DFT results

| Crystal | Symmetry | Functional | Remark | Energy of formation [eV per atom] |
|---|---|---|---|---|
| W₃HfS₈ | No. 187 | r²SCAN+rVV10 | doubtful: it includes the strain energy of another functional's geometry | -1.07 |
| Ba₂PbSnH₈ | No. 99 | PBE+D3(BJ) | - | -0.18 |
| Eu₂PrAlO₅ | No. 36 | PBE+U | - | -3.38 |
| Pb₃HfTi₂O₉ | No. 65 | GGA-PBEsol | - | -2.44 |